r2SCAN+SOC run on Y2GaAl4Si (Amm2), -1.5% biaxial strain in the (001) plane finished: density of states within about 0.2 eV of the Fermi level = 0.198 states/eV per atom